Computed values

crystal  symmetry  functional  result
zirconium vanadium antimonide Zr6VSb2  P-62m, No. 189  r²SCAN  mean Bader effective charge QB of Zr 0.88 e; mean Bader effective charge QB of V -1.63 e; mean Bader effective charge QB of Sb -1.84 e
HfZrZn2Ga2  P-3m1  r²SCAN  mean Bader effective charge QB of Hf 1.32 e; mean Bader effective charge QB of Zr 1.34 e; mean Bader effective charge QB of Zn -0.52 e; mean Bader effective charge QB of Ga -0.81 e
FeRh3Pt12 intermetallic  P4/mmm, No. 123  r²SCAN  mean Bader effective charge QB of Fe 1.05 e; mean Bader effective charge QB of Rh 0.27 e; mean Bader effective charge QB of Pt -0.15 e
Mn3Fe5 intermetallic  Cmmm, No. 65  r²SCAN  mean Bader effective charge QB of Mn 0.18 e; mean Bader effective charge QB of Fe -0.11 e